crystal  symmetry  method  result
Sc5S7  C2/m  r2SCAN meta-GGA  elastic constant C44 25.8 GPa; elastic constant C55 47.5 GPa; elastic constant C66 65.4 GPa; elastic constant C15 -7.0 GPa; elastic constant C25 -0.8 GPa; elastic constant C35 1.4 GPa
SrBi5O9  P1  r2SCAN+rVV10  elastic constant C24 7.4 GPa; elastic constant C25 -1.0 GPa; elastic constant C26 5.1 GPa; elastic constant C34 1.1 GPa; elastic constant C35 0.8 GPa; elastic constant C36 -0.2 GPa
Ga6PdY  P4/mmm  r2SCAN meta-GGA  elastic constant C11 106 GPa; elastic constant C12 73.8 GPa; elastic constant C13 81.2 GPa; elastic constant C33 125 GPa; elastic constant C44 23.7 GPa; elastic constant C66 16.0 GPa
Pt6Ni2Nb  C2/m  r2SCAN meta-GGA  elastic constant C44 129 GPa; elastic constant C55 94.3 GPa; elastic constant C66 115 GPa; elastic constant C15 5.7 GPa; elastic constant C25 -1.5 GPa; elastic constant C35 11.6 GPa
Ga2RhSc2  C2/m  r2SCAN meta-GGA  elastic constant C11 139 GPa; elastic constant C12 88.1 GPa; elastic constant C13 81.4 GPa; elastic constant C22 116 GPa; elastic constant C23 104 GPa; elastic constant C33 124 GPa
BaMoP2O8  P-1  r2SCAN+U  elastic constant C24 17.8 GPa; elastic constant C25 4.4 GPa; elastic constant C26 -23.8 GPa; elastic constant C34 6.3 GPa; elastic constant C35 11.5 GPa; elastic constant C36 -21.0 GPa
Rb3Al2P3O12  Cmc21  r2SCAN meta-GGA  elastic constant C44 19.6 GPa; elastic constant C55 19.8 GPa; elastic constant C66 23.2 GPa
C5H8NO4Tl  P21  r2SCAN+rVV10  elastic constant C11 41.2 GPa; elastic constant C12 23.3 GPa; elastic constant C13 10.6 GPa; elastic constant C22 39.9 GPa; elastic constant C23 6.0 GPa; elastic constant C33 41.2 GPa
Cu2FeSiS4  Pmn21  r2SCAN meta-GGA  elastic constant C11 137 GPa; elastic constant C12 61.9 GPa; elastic constant C13 53.3 GPa; elastic constant C22 129 GPa; elastic constant C23 53.7 GPa; elastic constant C33 164 GPa
PdRhYLa  Amm2  r2SCAN meta-GGA  elastic constant C11 108 GPa; elastic constant C12 78.7 GPa; elastic constant C13 86.6 GPa; elastic constant C22 100 GPa; elastic constant C23 53.8 GPa; elastic constant C33 126 GPa
SnRu2Mg  Fm-3m  r2SCAN meta-GGA  elastic constant C11 257 GPa; elastic constant C12 133 GPa; elastic constant C44 113 GPa
FeHfSi  Pnma  r2SCAN meta-GGA  elastic constant C44 124 GPa; elastic constant C55 106 GPa; elastic constant C66 157 GPa
Zn7Pt3  C2/m  r2SCAN meta-GGA  elastic constant C46 3.2 GPa
LaCuAl2  Cmcm  r2SCAN meta-GGA  elastic constant C11 117 GPa; elastic constant C12 69.9 GPa; elastic constant C13 38.8 GPa; elastic constant C22 118 GPa; elastic constant C23 52.5 GPa; elastic constant C33 161 GPa
Pd5SbSe  P4/mmm  r2SCAN meta-GGA  elastic constant C11 176 GPa; elastic constant C12 110 GPa; elastic constant C13 125 GPa; elastic constant C33 166 GPa; elastic constant C44 43.5 GPa; elastic constant C66 11.8 GPa
LiMgAlH6  P321  r2SCAN meta-GGA  elastic constant C11 99.4 GPa; elastic constant C12 23.0 GPa; elastic constant C13 25.6 GPa; elastic constant C33 82.3 GPa; elastic constant C44 34.4 GPa; elastic constant C14 2.2 GPa